| Formula | Symmetry | System | Method | Remark | Result |
|---|---|---|---|---|---|
| trigonal VTiCSi | P-3m1 | -0.8% [0001] uniaxial strain | AM05 | - | volume per atom 11.7 A^3/atom |
| triclinic Au3CuNi2Pt6Rh4 | P1 | - | PBEsol+DMFT | - | calculated electronic band gap 0.00 eV |
| monoclinic Au5Mo | P2/m | - | DFT (LDA) | - | electronic density of states near the Fermi level (within about 0.4 eV) 0.955 states/eV per atom; maximum atom-resolved spin moment 0.584 μ_B |
| tetragonal In8CuPdNi2 | P422 | - | r2SCAN+rVV10 | - | calculated electronic band gap 0.00 eV |
| Y6As2P3Te | C2/m | on the lattice of La6As2P3Te | hybrid DFT (HSE06) | - | electronic density of states near the Fermi level (within about 0.4 eV) 0.216 states/eV per atom |
| monoclinic gadolinium dicarbide | C2/m | - | hybrid DFT (HSE06) | - | electronic density of states near the Fermi level (within about 0.2 eV) 0.064 states/eV per atom; spin polarization near the Fermi level 25.97 %; shear modulus (VRH average) 53.15 GPa; E_Hill 137.9 GPa; maximum atom-resolved spin moment 6.986 μ_B; Poisson's ratio (Voigt–Reuss–Hill average) 0.297 |
| LiScSe2 | P3m1 | - | hybrid DFT (HSE06) | without LO-TO splitting | highest optical phonon frequency at Γ 376 cm^-1 |
| trigonal Sn2PdNi2 | P3m1 | +1% (0001) biaxial strain | MACE-MPA-0 (machine-learned potential) | - | energy relative to the unstrained structure 2.757 meV/atom; average of the two in-plane principal stresses (tension taken as positive) 2.579 GPa |
| monoclinic FeO4 | C2/c | under an applied pressure of 1.5 GPa | ωB97X | - | calculated electronic band gap 6.63 eV |
| trigonal ordered Mg0.25Cd0.5Hg0.25Te | P3m1 | - | DFT (PBEsol) | doubtful: two programs disagree under PBEsol | calculated electronic band gap 0.38 eV |
| trigonal ordered Ba0.5Ca0.5CuAs | P-3m1 | - | DFT (r2SCAN) | - | volume per atom 22.4 A^3/atom |
| Mg7CuO8 | R-3m | at 10 GPa | DFT (r2SCAN) | - | volume change -5.047 % |